Simulation summary

Q: What does LAK on r²SCAN geometries give for an O atom (bonded to 3 In and 1 Zn; to 2 In and 1 Zn without the defect; 3.21 Å from the defect) at interstitial H (charge -1; as a hydroxyl; nearest metals Zn at 2.3 Å, Zn at 2.5 Å, Zn at 2.6 Å, In at 2.7 Å and Ga at 3.3 Å) in InGaZnO$_4$ in the amorphous state (remark: such values missed their lab check; a learned potential made the glass; it may ionize in a larger cell; metals trap two of the electrons, and in HSE06 such forms are almost never as stable as charge +1)?
A: The quadrupole coupling C_Q of ¹⁷O is 2.48 MHz.